GeSi<sub>9</sub>C<sub>2</sub> (Pmm2, #25), P<sub>Si</sub> (site 2 of 9), 1 in 36 by HSE => substitution energy -0.17 eV
Al<sub>2</sub>WO<sub>6</sub> (P-31m, #162) by PET-OMAD-S (machine-learned potential) => min. optical phonon freq. at Γ (imag. as negative) 256.5 cm-1
fergusonite yttrium niobate, Sr<sub>Nb</sub>, 1 in 4 by r²SCAN => a-axis lattice constant 7.381 Å, lattice constant b 11.12 Å, length of lattice vector c 5.314 Å, average of the 4 shortest interatomic distances from the doping site 2.396 Å, relative change in volume per atom 4.953 %
Rh<sub>5</sub>Cu (C2/m, #12), (110) slab, 10.2 Å film by PET-OMAD-S (machine-learned potential) => surface energy per unit area 2.62 J m⁻²
vanadium diselenide (Cmcm, #63) by LDA => near-Fermi-level density of states (DOS, window half-width ≈ 0.4 eV) 0.515 states/eV per atom, spin polarization around the Fermi energy -23.88 %, maximum spin magnetic moment on a single atom 0.948 μB
Ga<sub>2</sub>Si<sub>2</sub>O<sub>7</sub> (C2/m, #12), (110) slab, 9.7 Å film by GGA-PBEsol => surface energy per unit area 0.69 J m⁻²
anatase titanium dioxide, Rh<sub>Ti</sub>, 1 in 10 by GGA-PBEsol => substitution energy 8.32 eV
HfZr<sub>2</sub> (P6/mmm, #191), neutral V<sub>Zr</sub>, 36-atom cell by r²SCAN => mean outward relaxation of the nearest neighbours around the defect -0.153 Å, largest displacement of a host atom 0.569 Å